Simulation summary

When the (11-20) surface plane of ordered Hf0.5Zr0.5 (space group P-6m2) (d_slab = 6.4 Å) is calculated with DFT-LDA, the electron work function is 2.84 eV. We ran GGA-PBEsol on the (110) surface of LaPt2Si2 (space group P4/nmm) (6.4 Å film) and found that its E_surf is 1.46 J/m2. When ordered Ta0.5Nb0.5 (space group Pm-3m) is calculated with GGA-PBE, the mean atomic volume is 18.2 Å3/atom. We ran GGA-PBEsol on the (010) surface plane of GeSiN2O (space group Cm) (d_slab = 6.0 Å) and found that its computed energy band gap is 1.90 eV. When the (100) surface plane of SnTiO4 (space group I-4m2) (d_slab = 3.8 Å) is calculated with DFT-LDA, the nearest-neighbor distance averaged over all atoms is 1.888 Å, the geometric slab thickness excluding atomic radii is 3.010 Å and the minimum interatomic distance is 1.768 Å. Experiment gives bulk SiO2 (quartz, P3121) a band gap of 9.0 eV (approximate). When the (10-10) surface of α-quartz SiO2 (space group P3121) (11.6 Å film) is calculated with HSE06@PBE, the computed energy band gap is 4.30 eV. When the (11-20) surface plane of AgAu (space group R-3m) (d_slab = 7.2 Å) is calculated with PET-MAD-S 1.6 (machine-learned potential), the E_surf is 1.11 J/m2. We ran GGA-PBE on a (001)-oriented film of In5Ag2 (thickness ≈ 7 Å, indexed as {210} in the underlying cubic cell) (remark: doubtful) and found that its density of states within about 0.2 eV of the Fermi energy is 0.389 states/eV per atom. When HfPtSe4 (space group P-3m1) is calculated with rev-vdW-DF2, the density of states within about 0.4 eV of the Fermi energy is 0.143 states/eV per atom. We ran r2SCAN+D3(BJ) on CdLi3Na3Br8 (space group C2/m) and found that its average electronic part of the relative permittivity is 3.088. When the (001) surface plane of NiMgTe4 (space group P21/c) (d_slab = 6.7 Å) is calculated with GGA-PBEsol, the density of states within about 0.2 eV of the Fermi energy is 0.350 states/eV per atom. We ran GGA-PBE on Sn2CuAg5 (space group Pmm2) and found that its density of states within about 0.4 eV of the Fermi energy is 0.275 states/eV per atom. When the (0001) surface plane of phenacite-type trigermanium tetranitride (d_slab = 4.7 Å) is calculated with GGA-PBEsol, the CBM depth below vacuum is 5.75 eV. When a neutral vacant germanium site in chalcopyrite zinc germanium diphosphide (space group I-42d) (32-atom supercell, elemental reference states) is calculated with PET-MAD-S 1.6 (machine-learned potential), the E_f is 4.38 eV. When Sn2CuAgNi4 (space group P4/mmm) is calculated with AM05, the density of states within about 0.4 eV of the Fermi energy is 0.588 states/eV per atom. When a hafnium dopant on a niobium site in VNbO5 (space group Cm) (sublattice concentration 1/4) is calculated with DFT-LDA, the total magnetic moment per cell is 1.002 Bohr magnetons and the maximum local spin moment is 0.391 Bohr magnetons. When CdHg5SeS5 (space group Pm) is calculated with SevenNet-0+D3(BJ) (machine-learned potential), the E_form is -0.27 eV per atom. When a cobalt dopant on a palladium site in PdPtSi (space group I-4m2) (sublattice concentration 1/8) is calculated with GGA-PBEsol, the substitutional energy is 0.37 eV. When a (10-10)-oriented film of CV2 (around 10 angstroms thick, outermost vanadium swapped out for tungsten) is calculated with GGA-PBEsol, the density of states within about 0.2 eV of the Fermi energy is 0.587 states/eV per atom. We ran GGA-PBEsol on ordered W0.5Mo0.5N (space group P3m1) and found that its density of states within about 0.2 eV of the Fermi energy is 0.640 states/eV per atom. When a sheet of In4Te2SeS (space group Pm) (1 layer) is calculated with HSE06@PBE (remark: doubtful), the E_vac − E_VBM is 5.52 eV. When the (11-20) surface plane of YbNaS2 (space group R-3m) (d_slab = 5.9 Å) is calculated with GGA-PBE (remark: 4f levels left out), the E_vac − E_VBM is 4.60 eV. We ran GGA-PBE on the (010) surface of Bi2Sb2SeTe5 (space group Cm) (8.6 Å film) and found that its E_vac − E_VBM is 4.75 eV. Experimentally, Ta2O5 (phase not stated) has an electron affinity of 3.3 eV. We ran GGA-PBEsol on the (010) surface plane of ditantalum pentoxide (space group Cmmm) (d_slab = 13.0 Å) and found that its CBM depth below vacuum is 4.72 eV.